Simulation summary

DFT (r2SCAN) gives Ti8Ru13Ge7 [#2] a cell volume per atom of 13.9 Å³/atom. DFT (r2SCAN) gives VFeRuAl [P4/nmm] a cell volume per atom of 12.3 Å³/atom.